Within DFT (r2SCAN), an O atom (bonded to 2 In and 2 Zn; 2.55 Å from the defect) at an O vacancy holding one H (charge +1; as H on metal; the missing O was bonded to 2 In and 1 Ga; nearest metals Ga at 1.7 Å, In at 2.0 Å, In at 2.4 Å, Ga at 3.3 Å and Zn at 3.8 Å) in low-density a-InGaZnO4 (ρ = 4.75 g/cm³) (remark: such values missed their lab check; a learned potential made the glass) is found to have an oxygen-17 quadrupolar coupling C_Q of 3.70 MHz and an electric field gradient asymmetry parameter of 0.44.